{"compound": "hydroxyl-terminated monoclinic HfO2(-111) with 2.3 terminal and 2.3 bridged OH per nm²", "system": "band of the O-H stretch of hydrogen-bonded OH bonded to two Hf (one mode per cell) at the reacting site after the step O-H* + SiMe3Cl → O-SiMe3* + HCl, 1.3 nm² supercell", "method": "rev-vdW-DF2", "remark": "the product may have lower forms", "⟨d⟩ of the stretching bonds [Å]": 0.994}
{"compound": "a-InGaZnO (In:Ga:Zn = 5:1:6) with one O atom replaced by N", "system": "O site originally coordinated by four In atoms at 1.99, 2.19, 2.20 and 2.24 Å", "method": "HSE06", "remark": "a learned potential made the glass; not checked against measurements, and a related check on crystals missed; a single hole may be bound too weakly; one site in one model", "effective Hubbard correlation energy U of the defect [eV]": -0.88}
{"compound": "amorphous In-Ga-Zn oxide (In:Ga:Zn = 5:1:3)", "system": "Zn atom (bonded to 4 O; to 5 O without the defect; 2.51 Å from the defect) at an O vacancy (charge +2; the missing O was bonded to 2 In, 1 Ga and 1 Zn; nearest metals In at 2.3 Å, In at 2.3 Å, Zn at 2.5 Å, Ga at 2.9 Å and In at 3.3 Å)", "method": "HSE06 on r2SCAN geometries", "remark": "such values missed their lab check; a learned potential made the glass; the structure isn't a minimum in HSE06; includes a lasting rearrangement of the glass", "electric quadrupole interaction constant C_Q(⁶⁷Zn) [MHz]": 44.5}
{"compound": "gaseous NiH(CH2CHCH2)", "method": "r2SCAN-D4//ωB97X-D3(BJ)", "singlet–triplet energy difference (triplet minus singlet) [kJ/mol]": 45.0}
{"compound": "gaseous GaH", "system": "name: gallium monohydride", "method": "binary-encounter-Bethe (BEB) theory on Hartree-Fock orbitals with an ωB97M-V threshold", "remark": "not checked against measurements", "maximum total electron-impact ionization cross section [Å²]": 4.26, "electron kinetic energy at the ionisation cross-section peak (E_peak) [eV]": 56}
{"compound": "N on O's site in amorphous Ga2O3", "system": "at an O site originally bonded to Ga at 1.82 Å, Ga at 1.87 Å, Ga at 2.16 Å", "method": "DD-PBE0", "remark": "a learned potential made the glass; not checked against measurements, and a related check on crystals missed; one site in one model", "(+1/-1) transition level below the conduction band [eV]": 2.14, "(+1/-1) transition level above the valence band [eV]": 2.59}
{"compound": "amorphous InGaZnO4 (cooled at 270 K/ps)", "system": "Ga atom (bonded to 5 O; 3.74 Å from the defect) at an O vacancy holding one H (charge -1; as H on metal; the missing O was bonded to 2 In and 2 Zn; nearest metals Zn at 1.9 Å, In at 2.0 Å, In at 2.5 Å, Zn at 2.8 Å and In at 3.5 Å)", "method": "r2SCAN", "remark": "not checked against measurements; a learned potential made the glass; metals trap two of the electrons, and in HSE06 such forms are almost never as stable as charge +1; includes a lasting rearrangement of the glass; without the cell's charged background, about 0.2 eV higher per unit of positive charge; with the core hole its sign may differ", "initial-state Ga 1s core-level binding energy shift relative to the Ga average in the defect-free film [eV]": 0.01, "initial-state ΔBE(Ga 1s) vs. the same atom without the defect [eV]": 0.15}
{"compound": "(0001) face of ruthenium with 25% of its hcp hollows filled by oxygen in a 2×2 superstructure", "system": "Ga atom (bonded to 3 C, and to O of the surface) of intact adsorbed GaMe3, at a coverage of 0.99/nm²", "method": "r2SCAN ΔSCF on r2SCAN+rVV10 geometries", "remark": "not checked against measurements; at best metastable, as a reacted form is lower", "core-level Ga 2p3/2 binding-energy shift (relative to Ga bonded to 3 C in gaseous GaMe3, after adding the adsorbate-free surface's work function) [eV]": -1.99, "initial-state part of the Ga 2p3/2 shift (relative to Ga bonded to 3 C in gaseous GaMe3, after adding the adsorbate-free surface's work function) [eV]": 0.07, "final-state (screening) part of the Ga 2p3/2 shift (relative to Ga bonded to 3 C in gaseous GaMe3, after adding the adsorbate-free surface's work function) [eV]": -2.06}
{"compound": "rutile modification of TiO2", "system": "(110) film clamped to the lattice of IrO2, space group Cmm2, the ideal rutile cell's axes a ≤ b, single domain at 0 K and fixed strain", "method": "LDA", "remark": "the same calculation in r2SCAN+rVV10 missed its lab check; the cell is polar, so this may be a frozen ferroelectric's response; undoped rutile TiO2 comes out much too soft", "out-of-plane εr between E = −1 and +1 MV/cm": 85.4, "P_ind normal to the film (E = 1 MV/cm) [μC/cm²]": 7.47, "stored energy density at an out-of-plane field of 1 MV/cm [J/cm³]": 3.70}
{"compound": "gas-phase reaction GeH3(NHtBu) → GeH2 + tBuNH2", "method": "CCSD(T)//PBE0-D3(BJ)", "remark": "not checked against measurements", "ΔH_298K for the reaction [kJ/mol]": 147.1}
{"compound": "gas-phase ion-pair formation e⁻ + GeH3(NEt2) → GeH2(NEt2)⁺ + H⁻ + e⁻", "method": "B2GP-PLYP-D3(BJ)//ωB97X-D3(BJ)", "remark": "not checked against measurements", "thermochemical onset at 0 K [eV]": 8.97}
{"compound": "the aqueous cleavage of the Si-N bond of Si(NH2)3-N(SiH3)2 (a cluster model of silicon nitride) by acid hydrolysis with H3O⁺", "system": "3 further explicit waters, etchant at 1 mol/L, associative path", "method": "PBE0-D3(BJ)/SMD//B3LYP-D4", "remark": "this method missed its lab check; in ωB97M-V/SMD it lies below a neighboring minimum, so is no barrier from that side", "free energy of the H-transfer transition state TS4 relative to the isolated reactants at 25 °C [kJ/mol]": -26.5}
{"compound": "CdTe (cadmium telluride)", "space_group": "F-43m", "system": "sheared along [11-2] on (111), cell otherwise free to relax", "method": "r2SCAN", "change in volume when sheared to 56% strain [%]": -11.9}
{"compound": "the gas-phase dissociative electron attachment e⁻ + AlMe2(NMe2) → AlMe(NMe2) + CH3⁻", "method": "CCSD(T)//ωB97X-D3(BJ)", "remark": "not checked against measurements", "thermochemical onset at 0 K [eV]": 3.51}
{"compound": "ZnO (space group P6_3mc) doped with 8.8×10²⁰ cm⁻³ of Al replacing 2.08% of the Zn atoms", "system": "neutral dopants in a periodic supercell, undoped r2SCAN lattice parameters, without SOC", "method": "HSE06 on r2SCAN geometries", "remark": "not checked against measurements", "penetration of the Fermi level into the rigid conduction band of the undoped host filled with as many electrons [eV]": 1.011, "electronic density of states at EF from the undoped band structure, rigidly filled with the same number of conduction electrons [per eV per cm³]": 1.7e+21}
{"compound": "Σ61 (954)[-111] symmetric tilt grain boundary in fcc Al", "method": "r2SCAN", "site-to-nucleus distance of the largest interstitial site [Å]": 2.32}
{"compound": "Pd2Si (palladium silicide)", "space_group": "P-62m", "system": "random distribution of palladium vacancies, concentration 9% on the palladium sublattice, 5.8 per 100 sites overall", "method": "PBEsol", "remark": "a cell changed shape, which a film might not allow", "density of states at the Fermi level [states/(eV atom)]": 0.21}
{"compound": "the aqueous equilibrium [Cu(CH2N5)(H2O)5]⁺ + CH2N5⁻ ⇌ [Cu(CH2N5)2(H2O)3] + 2 H2O", "system": "ligand, in any protonation state: 5-aminotetrazolate", "method": "PBE0-D3(BJ)/SMD//B3LYP-D4 with 12 explicit outer waters", "remark": "the same calculation in ωB97M-V/SMD missed its lab check; the method's mean absolute error on like measurements is 2.2 log units; a structure keeps a stray imaginary mode", "lg K for complex formation at 25 °C": 4.3}
{"compound": "PCl3 on Ir(111) bearing a (2×2) quarter layer of O at fcc sites", "system": "undissociated, 0.98 molecules/nm²", "method": "r2SCAN+rVV10", "remark": "not checked against measurements; at best metastable, as a reacted form is lower in r2SCAN+rVV10", "electronic adsorption energy ΔE_ads, exothermic negative [eV]": -2.33}
{"compound": "gas-phase reaction e + YF → F⁺ + Y + 2e", "method": "B2GP-PLYP-D3(BJ)//ωB97X-D3(BJ)", "remark": "not checked against measurements; an atom's spin-orbit lowering may be too small", "thermochemical onset at 0 K [eV]": 24.29}
{"compound": "monoclinic ZrO2 of space group P21/c doped with Y at a 3.12% cation-site fraction and F at a 1.56% anion-site fraction", "system": "relaxed lattice parameters and positions (zero stress), one Zr31YO63F SQS, no configurational averaging", "method": "r2SCAN+rVV10", "remark": "not checked against measurements", "total energy relative to the ferroelectric orthorhombic phase (Pca21) [meV per formula unit]": -30.7}
{"compound": "O vacancy with 2 added F atoms near the amorphous Al2O3/amorphous InGaZnO4 interface", "system": "1.2 Å deep in a-Al2O3, measured from interface 1", "method": "r2SCAN", "remark": "one site in one model; includes a wider rearrangement of the stack; a lower structure may be missing; not checked against measurements", "E_reaction (passivation, F2 reservoir) at EF = E_midgap of amorphous InGaZnO4, negative for exothermic [eV]": -4.89, "E_pass for passivation with 2 HF molecules and H2 evolution, negative if exothermic, EF = midgap of amorphous InGaZnO4 [eV]": 0.75}
{"compound": "reaction Rh(C2H4)2(acac)(g) + 3/4 CH3OH(g) → Rh(s) + 2 C2H4(g) + 3/2 C2H2(g) + 11/4 CO(g) + 7/2 H2(g)", "system": "acac: acetylacetonate", "method": "optB88-vdW//rev-vdW-DF2", "remark": "this method missed its lab check, putting depositions too far uphill", "ΔE_rxn (electronic) [eV]": 7.81, "reaction free energy at 200 °C with each gas at 1 bar [eV]": 1.17, "reaction free energy at 300 °C with each gas at 1 bar [eV]": 0.02, "reaction free energy at 400 °C with each gas at 1 bar [eV]": -1.13}
{"compound": "clean (110)-oriented NiAl surface", "system": "surface Ni atom (bonded to H, 6 Al and 3 Ni, and to As of the adsorbate; level with the adsorbate-free surface's top heavy atom; one of 2 alike) beside reacted AsH3 (split into AsH (on Al and Ni) and 2 × H (on Ni)), at a coverage of 1.08/nm²", "method": "RPBE ΔSCF on r2SCAN+rVV10 geometries", "remark": "its lab check passed, but had no case like this; other products may be lower", "Ni 2p3/2 core-level binding energy relative to EF (calibrated against one experimental peak) [eV]": 852.89, "EB(Ni 2p3/2) − EB(substrate Ni 2p3/2) [eV]": 0.01}
{"compound": "clean W(110) surface", "system": "MoO2Cl2 adsorbed on a full inhibitor layer of (dimethylamino)trimethylsilane (bound by SiMe3(NMe2) → SiC5H14N* + ½ H2; 2.0 per nm²), less one molecule per cell,, 1.48 nm² surface unit cell", "method": "r2SCAN+rVV10", "remark": "the adsorbed precursor has a lower state, perhaps behind a barrier", "nearest-neighbor distance from the molecule's O to surface W [Å]": 1.93, "nearest-neighbor distance from the molecule's Mo to surface W [Å]": 2.50, "height of the precursor's Mo relative to the undisturbed layer's topmost non-H atom [Å]": -2.7, "net molecular charge in the adsorbed state (Bader partitioning) [e]": -2.07}
{"compound": "C2H4/Si(100)-(2×1) with NH2 and H on opposite ends of each dimer and every NH2 on the same side of the row", "system": "coverage 0.85 per nm², reacted: 2 of its C on 1 Si, inserted into a surface bond, and in the surface 1 Si-Si bond opened", "method": "HSE06-D3//r2SCAN+rVV10", "remark": "not checked against measurements; other products may be lower", "reactive chemisorption energy, gas-phase reference (negative = exothermic) [eV]": -1.39}
{"compound": "δ-Ni5Ga3", "system": "in the setting with a < b", "method": "r2SCAN + Boltzmann transport", "remark": "this method missed its lab check", "electron-phonon resistivity at 673 K along [100] [μΩ·cm]": 28.1, "phonon-limited electrical resistivity along b at 673 K [μΩ·cm]": 40.2, "ρc(673 K), phonon-limited [μΩ·cm]": 31.2, "direction-averaged phonon-limited resistivity at 673 K [μΩ·cm]": 32.4}
{"compound": "amorphous Si3N4 with 4.3 NH2 and 4.3 NH per nm²", "system": "reaction Mo(CO)6 → MoC6O6(NH2)* (in which the surface's Si-N bond parts, with what it took from the surface in brackets) at a full inhibitor layer of hexafluoroacetylacetone (enol) (bound by Hhfac + NH2* → C5HO2F6* + NH3; 1.7 per nm²), less one molecule per cell,, 1.16 nm² cell, gas at 10 Pa", "method": "transition-state theory on optB88-vdW//r2SCAN+rVV10", "remark": "not checked against measurements; its edge-sharing tetrahedra may be unusually reactive; one patch of a glass that a learned potential made; the slab has a lower form; with estimated vibrations", "base-10 logarithm of the per-site net rate in s⁻¹ at 150 °C, assuming no competing reactions": -9.5, "base-10 logarithm of the per-site net rate in s⁻¹ at 250 °C, assuming no competing reactions": -8.1, "base-10 logarithm of the per-site net rate in s⁻¹ at 350 °C, assuming no competing reactions": -8.2}
{"compound": "amorphous indium gallium zinc oxide with an atomic ratio of In:Ga:Zn = 3:1:2", "system": "O atom (bonded to 1 In and 2 Ga; to 1 In and 3 Ga without the defect; 2.18 Å from the defect) at an O vacancy holding two H (charge 0; as two H on metals; the missing O was bonded to 2 In and 1 Ga; nearest metals In at 1.8 Å, Ga at 2.1 Å, In at 2.4 Å, Ga at 3.1 Å and Zn at 3.4 Å)", "method": "LAK on r2SCAN geometries", "remark": "such values missed their lab check; a learned potential made the glass; includes a lasting rearrangement of the glass", "NQCC C_Q for ¹⁷O [MHz]": 2.62}
{"compound": "S substituting for Ti at the coincidence interface of C54 TiSi2(001) with Si-terminated 3C-SiC(111)", "system": "solute density one per 0.59 nm², 3:7 coincidence cell, 10.7° rotation, SiC strained by 1.6% and 1%, cell setting with a shortest and c longest", "method": "r2SCAN", "remark": "not checked against measurements; an idealized interface, with no sites tried inside the SiC; the solute relaxes over 1 Å off that site", "segregation energy at the most stable site, relative to a substitutional site in bulk TiSi2 (negative = favorable segregation) [eV]": -2.78}
{"compound": "the gas-phase reaction P(OSiMe3)3 → P(OSiMe3)2 + OSiMe3", "method": "a collision-limit estimate on ωB97M-V//PBE0-D3(BJ)", "remark": "not checked against measurements", "log₁₀ of the upper-bound high-pressure-limit rate coefficient in s⁻¹ at 200 °C": -29.6, "log₁₀ of the upper-bound high-pressure-limit rate coefficient in s⁻¹ at 300 °C": -20.8, "log₁₀ of the upper-bound high-pressure-limit rate coefficient in s⁻¹ at 400 °C": -14.5}
{"compound": "BAs (boron arsenide)", "space_group": "F-43m", "system": "sheared along [-1-12] on (111), cell otherwise free to relax", "method": "r2SCAN", "ρv² of the slowest elastic wave under 24.5% shear strain [GPa]": 17.7}